Formula	Symmetry	System	Method	Remark	Result
HfTiNi2Si2	R3m	-	HSE12	-	computed min. direct gap 1.681 eV
rhombohedral CrInO3	R-3	neutral In antisite on the Cr site, vs. pure elements, 40 atoms/cell	HSE06	doubtful: it includes the strain energy of another functional's geometry	ΔEf 2.08 eV